Computed values

When SrCuO (space group P$\bar{6}$m2) is calculated with r²SCAN, the net spin moment is 0.00 μB per atom.

We ran r²SCAN+rVV10 on ZrO(C$_{2}$O$_{4}$) (space group P4/nmm) and found that its net spin moment is 0.00 μB per atom.